1. non-crystalline SiO$_{2}$ with free OH at an areal density of 1.4 nm⁻², etch step (*O)2SiF2 + HF(g) → (*O)SiF3 + *OH (HF breaking the Si-O back bond, with a neighbouring group of the surface as the proton's relay; once the site has reacted with 1 HF), Si site with initial bond lengths Si-F 1.58, 1.58 Å and Si-O 1.59, 1.61 Å, breaking the 1.61 Å bond, 1.45 nm² cell: HSE06-D3(BJ)//r2SCAN+rVV10 (remark: r2SCAN+rVV10 missed its lab check on barriers; a higher saddle may lie on the way; one patch of a glass that a learned potential made; one site of one small amorphous model; other bonds change too; the surface is metastable, as it has a lower form) activation barrier (from the adsorbed state) 1.30 eV, transition-state energy (relative to the separated reactants) 0.86 eV, reverse barrier 1.69 eV, overall barrier (largest rise from any state to a later one) 1.30 eV